Within vdW-DF, WNi7 intermetallic (space group P-6m2) (remark: doubtful: it includes the strain energy of another functional's geometry) is found to have an energy of formation of 0.02 eV/atom.
C12H12S4 (space group P2_1/c) was studied in rVV10 (remark: without LO-TO splitting), where its top optical phonon equals 3025 cm-1.
Within DFT-HSE06, LaNi2Ga intermetallic (space group P6_3/mmc) is found to have a volume of 18.2 Å³/atom.
Within DFT-r2SCAN, Rh5Ni3 intermetallic (space group I-4m2) is found to have a net moment of 0.71 μB/atom.